DFT results

formula, case, theory, highest Hirshfeld spin density on any one CO ligand, NH3 Hirshfeld spin population
gaseous W(CO)5(NH3)⁻, "doublet, anion of: amminepentacarbonyltungsten", ωB97X-D3(BJ), 0.19, 0.21